{"formula": "Sr(O0.25N0.75)2", "sg": "I4/mmm, No. 139", "case": "random solid solution", "xc": "r2SCAN meta-GGA", "mixing energy [meV/atom]": 94.5, "interaction parameter [eV per shared site]": 0.756, "density [g/cm³]": 4.24, "volume above Vegard's law [%]": 1.2}